DFT results

compound; space group; system; theory; result
Sr2CdO3; Immm; -; r2SCAN; formation energy -2.4 eV per atom
Ti2CSi; P63/mmc; Sn substituting for Si, 1 in 8; r²SCAN+rVV10; density of states within about 0.4 eV of the Fermi level 0.367 states/eV per atom
ScSb3Se4TeS; Pm; -; HSE06+D3; "mean distance from Te to its 3 nearest neighbours 2.969 Å; mean distance from S to its 3 nearest neighbours 2.638 Å"
Hf2Zr2Al3; Cmmm; neutral hafnium-on-aluminum antisite (site 1 of 2), relative to the pure elements, supercell of 28 atoms; r2SCAN; formation energy 2.3 eV
Ti2Rh; I4/mmm; (001) surface, 14.5 Å film; PBEsol; work function 4.1 eV
K2HgGeSe4; I-42m; (100) face, film thickness 15.9 Å; HISS; theoretical smallest direct gap 2.972 eV
WTiC2; P31m; Nb substituting for Ti (3-fold site), 1 in 9; PBEsol+DMFT; "largest lasting moment of a d shell in the paramagnet 0.157 μB; largest instantaneous moment of a d shell 1.663 μB"
Ti5Sn3; P63/mcm; lutetium-for-titanium substitution (8-fold site), substituted fraction x = 1/20; BLYP; density of states within about 0.4 eV of the Fermi level 0.984 states/eV per atom